[r2SCAN+DMFT at 600 K with no U on the anions] LiNbO3-type lead nickelate: α_sol (flat surface, DMFT) = 75.8 %, R(5000 nm) from DMFT = 74 %